Task: estimate the PBE+D3 result for NaAgCuF4 (Pc) (remark: doubtful: it includes the strain energy of another functional's geometry).
Answer: formation energy -1.73 eV/atom

Q: What does LDA give for CoCu (P2/m) (remark: doubtful: it includes the strain energy of another functional's geometry)?
A: The formation energy is 0.16 eV/atom.

Task: estimate the SevenNet-l3i5+D3(BJ) (machine-learned potential) result for moissanite-6H (silicon carbide) (initialized in form 2 of P63mc).
Answer: formation energy -0.32 eV/atom
When SiC (P63mc) is measured, the formation enthalpy is -65.2 kJ/mol, or -0.338 eV/atom (6H, 298 K).

Q: What does vdW-DF-cx give for Ge2Sc2Te5 (P-3m1) (P-3m1 order with 14% unlike pairs)?
A: The formation energy is -0.75 eV/atom.

Q: What does SevenNet-l3i5 (machine-learned potential) give for HfZr2MoN4 (Pmm2)?
A: The formation energy is -1.34 eV/atom.

Q: What does AM05 give for SnTiO4 (F-43m)?
A: The formation energy is -2.13 eV/atom.

Q: What does PBE give for MgCaZn2O4 (P-42m)?
A: The formation energy is -2.01 eV/atom.

Q: What does PET-OMat-S (machine-learned potential) give for ordered Sc0.5Al0.5N (R-3m) (R-3m ordering, 12% unlike pairs)?
A: The formation energy is -1.54 eV/atom.

Task: estimate the PBEsol result for ordered Sn0.1Ge0.8Si0.1 (Cm).
Answer: formation energy 0.03 eV/atom

Task: estimate the PBEsol result for Cu2Co3Ni3 (R-3m) (remark: doubtful: it includes the strain energy of another functional's geometry).
Answer: formation energy 0.18 eV/atom

Q: What does r2SCAN give for CdSnPCl (P3m1) (remark: doubtful: it includes the strain energy of another functional's geometry)?
A: The formation energy is -0.15 eV/atom.

Q: What does LAK give for NbAlB4 (Pmmm)?
A: The formation energy is -0.31 eV/atom.

Task: estimate the PBEsol result for MoGeNi (I4mm).
Answer: formation energy -0.03 eV/atom

Task: estimate the PBEsol result for Co3PtSi4 (R3) (remark: doubtful: it includes the strain energy of another functional's geometry).
Answer: formation energy -0.59 eV/atom

Task: estimate the PBE result for ordered Al0.5Ga0.5Sb (P-4m2).
Answer: formation energy -0.16 eV/atom

Q: What does PBE give for Co12Ni8B6Sb3 (Fm-3m)?
A: The formation energy is -0.16 eV/atom.